First-principles data

TlPd2F5 (Imma) by DFT-r2SCAN → electron occupation of the 6s subshell per thallium atom 1.9, mean energy of the filled thallium 6s states measured from the valence band edge -3.64 eV, electron occupation of the 6p subshell per thallium atom 0.3, mean energy of the filled thallium 6p states measured from the valence band edge -4.82 eV, electron occupation of the 4d subshell per palladium atom 8.4, mean energy of the filled palladium 4d states measured from the valence band edge -2.51 eV
rhombohedral MoSe10Ta4 (R3m) by r2SCAN+rVV10 → electron occupation of the 5d subshell per tantalum atom 3.9, electron occupation of the 4d subshell per molybdenum atom 5.2, centroid of the occupied Mo 4d PDOS (E_F = 0) -2.86 eV, electron occupation of the 4p subshell per selenium atom 4.3, centroid of the occupied Se 4p PDOS (E_F = 0) -3.21 eV
orthorhombic MgNiSn2 (Cmmm) by DFT-r2SCAN → electron occupation of the 3d subshell per nickel atom 9.0, centroid of the occupied Ni 3d PDOS (E_F = 0) -2.08 eV, electron occupation of the 5s subshell per tin atom 1.5, centroid of the occupied Sn 5s PDOS (E_F = 0) -7.76 eV, electron occupation of the 5p subshell per tin atom 2.9, centroid of the occupied Sn 5p PDOS (E_F = 0) -3.41 eV
TaNbSb4 (Cm) by DFT-r2SCAN → electron occupation of the 5p subshell per antimony atom 3.3, centroid of the occupied Sb 5p PDOS (E_F = 0) -3.30 eV